First-principles data

At the DFT (LDA) level, ordered SnS₁.₅Te₀.₅ (Ima2, orthorhombic) shows a calculated gap between the highest occupied and lowest unoccupied levels of 0.000 eV.